First-principles data

HSE06 predicts that CsCl2F7 (space group C2/m) (remark: without LO-TO splitting) has an ω_max(Γ) of 692 cm^-1.
r2SCAN gives CdCN2 (space group #194) a formation energy per atom of 0.0 eV per atom.